DFT (r2SCAN) run on amorphous oxide of In and Ga in the atomic ratio 1:2, O atom (neighbours Ga at 1.89 Å (which has 4 O), Ga at 1.95 Å (3 O), In at 2.16 Å (5 O), In at 2.28 Å (7 O); 3.01 Å from the defect) at an O vacancy holding one H (charge 0; as H on metal; the missing O was bonded to 2 Ga; nearest metals Ga at 1.6 Å, Ga at 1.9 Å, Ga at 2.6 Å, In at 3.2 Å and Ga at 3.5 Å) (remark: a learned potential made the glass; it may ionize in a larger cell; this form is never the stable one in HSE06) finished: net s spin on the atom (in its PAW sphere) = 0.007 electrons, net p spin on the atom (in its PAW sphere) = 0.030 electrons
LAK on r2SCAN geometries run on amorphous oxide of Ga and Zn in the atomic ratio 5:1, Ga atom (neighbours O at 1.85, 1.89 and 1.91 Å; nearest metal Ga at 3.04 Å; 1.89 Å from the defect) with the most spin in its sphere at an O vacancy (charge +1; the missing O was bonded to 2 Ga and 1 Zn; nearest metals Ga at 1.9 Å, Ga at 2.0 Å, Zn at 2.5 Å, Ga at 3.0 Å and Ga at 3.2 Å) (remark: a learned potential made the glass; this form is never the stable one in HSE06) finished: net s spin on the atom (in its PAW sphere) = 0.101 electrons, net p spin on the atom (in its PAW sphere) = 0.084 electrons, net d spin on the atom (in its PAW sphere) = 0.014 electrons
LAK on r2SCAN geometries run on InGaZnO4 (amorphous), O atom (neighbours Ga at 1.85 Å (which has 4 O), Zn at 2.07 Å (4 O), In at 2.12 Å (4 O), Zn at 2.38 Å (5 O); 2.14 Å from the defect) at an O vacancy (charge +1; the missing O was bonded to 2 In, 1 Ga and 1 Zn; nearest metals In at 2.1 Å, In at 2.2 Å, Ga at 2.4 Å, Zn at 2.5 Å and In at 3.2 Å) (remark: a learned potential made the glass; this form is never the stable one in HSE06) finished: net s spin on the atom (in its PAW sphere) = 0.007 electrons, net p spin on the atom (in its PAW sphere) = 0.068 electrons
DFT (r2SCAN) run on amorphous In-Ga oxide (In:Ga = 2:1), O atom (neighbours Ga at 1.87 Å (which has 4 O), Ga at 1.88 Å (3 O), Ga at 2.10 Å (6 O); 2.67 Å from the defect) at an O vacancy (charge +1; the missing O was bonded to 2 In and 2 Ga; nearest metals Ga at 1.8 Å, In at 2.5 Å, Ga at 2.6 Å, In at 2.8 Å and Ga at 3.4 Å) (remark: a learned potential made the glass; it may ionize in a larger cell; this form is never the stable one in HSE06) finished: net s spin on the atom (in its PAW sphere) = 0.009 electrons, net p spin on the atom (in its PAW sphere) = 0.059 electrons
LAK on r2SCAN geometries run on non-crystalline In–Ga–Zn oxide with [In]:[Ga]:[Zn] = 5:1:3, O atom (neighbours Ga at 1.83 Å (which has 3 O), In at 2.13 Å (5 O), In at 2.31 Å (5 O); 2.75 Å from the defect) at an O vacancy (charge +1; the missing O was bonded to 1 Ga and 2 Zn; nearest metals Ga at 1.8 Å, Zn at 2.0 Å, Zn at 2.2 Å, In at 2.9 Å and Ga at 3.4 Å) (remark: a learned potential made the glass; this form is never the stable one in HSE06) finished: net s spin on the atom (in its PAW sphere) = 0.004 electrons, net p spin on the atom (in its PAW sphere) = 0.057 electrons
DFT (r2SCAN) run on amorphous Ga-Zn oxide (Ga:Zn = 1:2), Zn atom (neighbours O at 1.93, 1.94, 1.96 and 1.97 Å; nearest metal Zn at 2.78 Å; 4.0 Å from the defect) at an O vacancy (charge +1; the missing O was bonded to 1 Ga and 3 Zn; nearest metals Zn at 2.0 Å, Zn at 2.1 Å, Zn at 2.3 Å, Zn at 3.0 Å and Ga at 3.0 Å) (remark: a learned potential made the glass; this form is never the stable one in HSE06) finished: net s spin on the atom (in its PAW sphere) = -0.002 electrons, net p spin on the atom (in its PAW sphere) = -0.002 electrons, net d spin on the atom (in its PAW sphere) = 0.003 electrons
HSE06 on r2SCAN geometries run on amorphous oxide of Ga and Zn in the atomic ratio 1:1, O atom (neighbours Ga at 1.85 Å (which has 4 O), Zn at 1.87 Å (4 O), Zn at 1.94 Å (4 O); 2.51 Å from the defect) at interstitial H (charge 0; as H on metal; nearest metals Zn at 1.8 Å, Zn at 1.9 Å, Zn at 3.0 Å, Ga at 3.2 Å and Zn at 3.3 Å) (remark: a learned potential made the glass; the structure isn't a minimum in HSE06; this form is never the stable one in HSE06) finished: net s spin on the atom (in its PAW sphere) = 0.004 electrons, net p spin on the atom (in its PAW sphere) = 0.107 electrons
LAK on r2SCAN geometries run on non-crystalline In–Ga–Zn oxide with [In]:[Ga]:[Zn] = 1:2:1, Ga atom (neighbours O at 1.81, 1.85, 1.90 and 1.92 Å; nearest metal Ga at 2.73 Å; 4.51 Å from the defect) at an O vacancy (charge +1; the missing O was bonded to 1 In and 2 Ga; nearest metals In at 1.7 Å, Ga at 2.0 Å, Ga at 2.0 Å, Ga at 3.6 Å and Ga at 3.8 Å) (remark: a learned potential made the glass; this form is never the stable one in HSE06) finished: net s spin on the atom (in its PAW sphere) = 0.002 electrons, net p spin on the atom (in its PAW sphere) = 0.002 electrons, net d spin on the atom (in its PAW sphere) = 0.001 electrons
LAK on r2SCAN geometries run on non-crystalline In–Ga–Zn oxide with [In]:[Ga]:[Zn] = 1:1:2, O atom (neighbours Ga at 1.85 Å (which has 3 O), Ga at 1.86 Å (4 O), Zn at 1.97 Å (4 O); 3.17 Å from the defect) at an O vacancy (charge +1; the missing O was bonded to 1 Ga and 2 Zn; nearest metals Ga at 1.9 Å, Zn at 2.1 Å, Zn at 2.5 Å, Zn at 3.2 Å and Ga at 3.3 Å) (remark: a learned potential made the glass; this form is never the stable one in HSE06) finished: net s spin on the atom (in its PAW sphere) = 0.005 electrons, net p spin on the atom (in its PAW sphere) = 0.056 electrons
HSE06 on r2SCAN geometries run on non-crystalline In–Ga–Zn oxide with [In]:[Ga]:[Zn] = 1:3:6, Zn atom (neighbours O at 1.95, 1.96 and 2.20 Å; nearest metal Zn at 2.72 Å; 1.81 Å from the defect) with the most spin in its sphere at an O vacancy (charge +1; the missing O was bonded to 1 Ga and 3 Zn; nearest metals Zn at 1.8 Å, Zn at 2.1 Å, Zn at 2.3 Å, Ga at 2.7 Å and Zn at 2.9 Å) (remark: a learned potential made the glass; this form is never the stable one in HSE06) finished: net s spin on the atom (in its PAW sphere) = 0.085 electrons, net p spin on the atom (in its PAW sphere) = 0.067 electrons, net d spin on the atom (in its PAW sphere) = 0.004 electrons
LAK on r2SCAN geometries run on non-crystalline In–Ga–Zn oxide with [In]:[Ga]:[Zn] = 1:3:2, In atom (neighbours O at 2.12, 2.19, 2.26 and 2.39 Å; H at 2.16 Å; nearest metal Ga at 2.95 Å; 2.16 Å from the defect) with the most spin in its sphere at an O vacancy holding one H (charge 0; as H on metal; the missing O was bonded to 1 In, 1 Ga and 1 Zn; nearest metals Zn at 1.9 Å, In at 2.2 Å, Ga at 2.9 Å, Zn at 3.3 Å and Zn at 3.7 Å) (remark: a learned potential made the glass; this form is never the stable one in HSE06) finished: net s spin on the atom (in its PAW sphere) = 0.094 electrons, net p spin on the atom (in its PAW sphere) = 0.072 electrons, net d spin on the atom (in its PAW sphere) = 0.005 electrons
HSE06 on r2SCAN geometries run on non-crystalline In–Ga–Zn oxide with [In]:[Ga]:[Zn] = 4:1:1, O atom (neighbours Zn at 1.91 Å (which has 4 O), In at 2.17 Å (6 O), In at 2.21 Å (6 O), In at 2.23 Å (6 O); 2.35 Å from the defect) at interstitial H (charge 0; as H on metal; nearest metals Zn at 2.0 Å, In at 2.2 Å, Zn at 2.6 Å, In at 2.8 Å and In at 3.1 Å) (remark: a learned potential made the glass; the structure isn't a minimum in HSE06; this form is never the stable one in HSE06) finished: net s spin on the atom (in its PAW sphere) = 0.004 electrons, net p spin on the atom (in its PAW sphere) = 0.063 electrons
HSE06 on r2SCAN geometries run on amorphous oxide of In and Zn in the atomic ratio 1:1, Zn atom (neighbours O at 1.96, 1.98, 1.98 and 2.04 Å; H at 1.71 Å; nearest metal Zn at 2.71 Å; 1.71 Å from the defect) at interstitial H (charge 0; as H on metal; nearest metals Zn at 1.7 Å, In at 2.1 Å, Zn at 2.4 Å, Zn at 2.9 Å and In at 3.0 Å) (remark: a learned potential made the glass; the structure isn't a minimum in HSE06; this form is never the stable one in HSE06) finished: net s spin on the atom (in its PAW sphere) = -0.013 electrons, net p spin on the atom (in its PAW sphere) = -0.004 electrons, net d spin on the atom (in its PAW sphere) = 0.076 electrons
LAK on r2SCAN geometries run on amorphous oxide of Ga and Zn in the atomic ratio 1:5, Zn atom (neighbours O at 1.89, 1.91, 1.99 and 2.05 Å; nearest metal Zn at 2.85 Å; 6.27 Å from the defect) at an O vacancy holding one H (charge 0; as H on metal; the missing O was bonded to 1 Ga and 3 Zn; nearest metals Ga at 1.7 Å, Zn at 2.2 Å, Zn at 2.3 Å, Zn at 2.7 Å and Zn at 3.3 Å) (remark: a learned potential made the glass; it may ionize in a larger cell; this form is never the stable one in HSE06) finished: net s spin on the atom (in its PAW sphere) = 0.003 electrons, net p spin on the atom (in its PAW sphere) = 0.003 electrons, net d spin on the atom (in its PAW sphere) = 0.002 electrons
LAK on r2SCAN geometries run on amorphous Ga-Zn oxide (Ga:Zn = 2:1), Ga atom (neighbours O at 1.82, 1.84, 1.88 and 1.89 Å; nearest metal Zn at 3.06 Å; 4.66 Å from the defect) at an O vacancy (charge +1; the missing O was bonded to 2 Ga and 2 Zn; nearest metals Ga at 1.8 Å, Ga at 2.0 Å, Zn at 2.5 Å, Zn at 2.5 Å and Zn at 2.8 Å) (remark: a learned potential made the glass; this form is never the stable one in HSE06) finished: net s spin on the atom (in its PAW sphere) = 0.001 electrons, net p spin on the atom (in its PAW sphere) = 0.001 electrons, net d spin on the atom (in its PAW sphere) = 0.000 electrons
HSE06 on r2SCAN geometries run on amorphous In-Ga-Zn oxide (In:Ga:Zn = 5:1:6), In atom (neighbours O at 2.08, 2.12, 2.13, 2.18 and 2.20 Å; nearest metal Zn at 3.04 Å; 4.82 Å from the defect) at an O vacancy (charge +1; the missing O was bonded to 2 In and 2 Zn; nearest metals In at 2.0 Å, Zn at 2.1 Å, In at 2.2 Å, Zn at 2.6 Å and Ga at 3.6 Å) (remark: a learned potential made the glass; this form is never the stable one in HSE06) finished: net s spin on the atom (in its PAW sphere) = 0.001 electrons, net p spin on the atom (in its PAW sphere) = 0.001 electrons, net d spin on the atom (in its PAW sphere) = 0.000 electrons
LAK on r2SCAN geometries run on Ga2O3 (amorphous), Ga atom (neighbours O at 1.86, 1.87, 1.88 and 1.88 Å; nearest metal Ga at 3.18 Å; 4.46 Å from the defect) at an O vacancy (charge +1; the missing O was bonded to 3 Ga; nearest metals Ga at 1.7 Å, Ga at 2.0 Å, Ga at 2.8 Å, Ga at 3.1 Å and Ga at 3.4 Å) (remark: a learned potential made the glass; it may ionize in a larger cell; this form is never the stable one in HSE06) finished: net s spin on the atom (in its PAW sphere) = 0.006 electrons, net p spin on the atom (in its PAW sphere) = 0.002 electrons, net d spin on the atom (in its PAW sphere) = 0.000 electrons
LAK on r2SCAN geometries run on amorphous oxide of In and Ga in the atomic ratio 1:1, H atom (neighbours Ga at 1.98 Å (which has 3 O); nearest O at 2.51 and 2.60 Å; H at 0.843 Å) at an O vacancy holding two H (charge +1; as H2; the missing O was bonded to 3 Ga; nearest metals Ga at 1.8 Å, Ga at 2.2 Å, Ga at 2.3 Å, Ga at 3.3 Å and In at 3.4 Å) (remark: a learned potential made the glass; it may ionize in a larger cell; this form is never the stable one in HSE06) finished: net s spin on the atom (in its PAW sphere) = 0.013 electrons
HSE06 on r2SCAN geometries run on amorphous oxide of In and Zn in the atomic ratio 2:1, O atom (neighbours In at 2.10 Å (which has 6 O), In at 2.18 Å (6 O), In at 2.23 Å (6 O); 2.8 Å from the defect) at an O vacancy (charge +1; the missing O was bonded to 3 In; nearest metals In at 2.0 Å, In at 2.1 Å, In at 2.9 Å, In at 3.2 Å and In at 3.7 Å) (remark: a learned potential made the glass; it may ionize in a larger cell; this form is never the stable one in HSE06) finished: net s spin on the atom (in its PAW sphere) = 0.008 electrons, net p spin on the atom (in its PAW sphere) = 0.029 electrons
LAK on r2SCAN geometries run on non-crystalline In–Ga–Zn oxide with [In]:[Ga]:[Zn] = 3:1:2, Ga atom (neighbours O at 1.80, 1.81 and 1.84 Å; nearest metal Zn at 3.02 Å; 2.02 Å from the defect) at an O vacancy (charge +1; the missing O was bonded to 1 In, 1 Ga and 2 Zn; nearest metals Ga at 2.0 Å, Zn at 2.1 Å, Zn at 2.3 Å, In at 2.6 Å and Ga at 3.3 Å) (remark: a learned potential made the glass; this form is never the stable one in HSE06) finished: net s spin on the atom (in its PAW sphere) = 0.027 electrons, net p spin on the atom (in its PAW sphere) = 0.043 electrons, net d spin on the atom (in its PAW sphere) = 0.011 electrons
HSE06 on r2SCAN geometries run on amorphous In-Ga oxide (In:Ga = 3:1), In atom (neighbours O at 2.09, 2.13, 2.19, 2.28, 2.36 and 2.38 Å; nearest metal In at 3.10 Å; 4.92 Å from the defect) at an O vacancy (charge +1; the missing O was bonded to 1 In and 2 Ga; nearest metals Ga at 1.7 Å, In at 2.1 Å, Ga at 2.1 Å, Ga at 3.2 Å and In at 3.2 Å) (remark: a learned potential made the glass; this form is never the stable one in HSE06) finished: net s spin on the atom (in its PAW sphere) = 0.003 electrons, net p spin on the atom (in its PAW sphere) = 0.002 electrons, net d spin on the atom (in its PAW sphere) = 0.000 electrons
HSE06 on r2SCAN geometries run on amorphous In-Ga oxide (In:Ga = 1:5), Ga atom (neighbours O at 1.81, 1.86, 1.86 and 1.90 Å; H at 2.18 Å; nearest metal Ga at 2.93 Å; 2.18 Å from the defect) at interstitial H (charge 0; as H on metal; nearest metals Ga at 2.2 Å, In at 2.8 Å, Ga at 2.8 Å, Ga at 3.0 Å and Ga at 3.1 Å) (remark: a learned potential made the glass; the structure isn't a minimum in HSE06; this form is never the stable one in HSE06) finished: net s spin on the atom (in its PAW sphere) = -0.007 electrons, net p spin on the atom (in its PAW sphere) = -0.002 electrons, net d spin on the atom (in its PAW sphere) = 0.012 electrons
DFT (r2SCAN) run on amorphous oxide of In and Zn in the atomic ratio 1:3, Zn atom (neighbours O at 1.89, 1.94, 2.00 and 2.05 Å; nearest metal Zn at 2.86 Å; 2.51 Å from the defect) at interstitial H (charge 0; as H on metal; nearest metals Zn at 1.7 Å, Zn at 1.8 Å, Zn at 2.5 Å, Zn at 2.8 Å and Zn at 2.8 Å) (remark: a learned potential made the glass; the structure isn't a minimum in HSE06; this form is never the stable one in HSE06) finished: net s spin on the atom (in its PAW sphere) = -0.002 electrons, net p spin on the atom (in its PAW sphere) = -0.002 electrons, net d spin on the atom (in its PAW sphere) = 0.009 electrons
LAK on r2SCAN geometries run on amorphous oxide of In and Zn in the atomic ratio 1:2, Zn atom (neighbours O at 1.93, 1.97 and 1.99 Å; nearest metal Zn at 2.85 Å; 1.74 Å from the defect) with the most spin in its sphere at an O vacancy (charge +1; the missing O was bonded to 2 In and 1 Zn; nearest metals Zn at 1.7 Å, In at 2.1 Å, In at 2.1 Å, Zn at 2.9 Å and Zn at 3.2 Å) (remark: a learned potential made the glass; this form is never the stable one in HSE06) finished: net s spin on the atom (in its PAW sphere) = 0.037 electrons, net p spin on the atom (in its PAW sphere) = 0.043 electrons, net d spin on the atom (in its PAW sphere) = 0.003 electrons